{"formula": "AlSiS3", "sg": "R-3", "case": "scheme: MBD-FI, parts: layers", "xc": "HSE06+TS", "HSE06 exfoliation energy E_exf with TS dispersion correction [meV Å⁻²]": 23.0}
{"formula": "VO2F·H2O", "sg": "Pc", "case": "scheme: MBD-FI, parts: layers", "xc": "HSE06+TS (on r2SCAN+rVV10's structures)", "HSE06 exfoliation energy E_exf with TS dispersion correction [meV Å⁻²]": 48.9}
{"formula": "CsNaO", "sg": "R-3m", "case": "scheme: MBD-FI, parts: layers", "xc": "HSE06+TS (on r2SCAN+rVV10's structures)", "remark": "unreliable with an alkali metal", "HSE06 exfoliation energy E_exf with TS dispersion correction [meV Å⁻²]": 238.1}
{"formula": "tantalum ditelluride", "sg": "C2/c", "case": "scheme: MBD-FI, parts: layers", "xc": "HSE06+TS (on r2SCAN+D4's structures)", "HSE06 exfoliation energy E_exf with TS dispersion correction [meV Å⁻²]": 22.8}
{"formula": "LiOH", "sg": "P4/nmm", "case": "scheme: MBD-FI, parts: layers", "xc": "HSE06+TS (on r2SCAN+D4's structures)", "HSE06 exfoliation energy E_exf with TS dispersion correction [meV Å⁻²]": 104.4}
{"formula": "copper nitrate", "sg": "P2₁/c", "case": "scheme: MBD-FI, parts: layers", "xc": "HSE06+TS (on r2SCAN+U+rVV10's structures)", "HSE06 exfoliation energy E_exf with TS dispersion correction [meV Å⁻²]": 8.0}
{"formula": "germanium(IV) sulfide", "sg": "P-3c1", "case": "scheme: MBD-FI, parts: layers", "xc": "HSE06+TS", "HSE06 exfoliation energy E_exf with TS dispersion correction [meV Å⁻²]": 15.7}
{"formula": "slaked lime", "sg": "P-3m1", "case": "scheme: MBD-FI, parts: layers", "xc": "HSE06+TS (on r2SCAN+rVV10's structures)", "HSE06 exfoliation energy E_exf with TS dispersion correction [meV Å⁻²]": 53.3}
{"formula": "NaSnP", "sg": "R3m", "case": "scheme: MBD-FI, parts: layers", "xc": "HSE06+TS (on r2SCAN+rVV10's structures)", "remark": "unreliable with an alkali metal", "HSE06 exfoliation energy E_exf with TS dispersion correction [meV Å⁻²]": 102.9}
{"formula": "Ta₂Se", "sg": "P4/nmm", "case": "scheme: MBD-FI, parts: layers", "xc": "HSE06+TS (on r2SCAN+D4's structures)", "HSE06 exfoliation energy E_exf with TS dispersion correction [meV Å⁻²]": 67.5}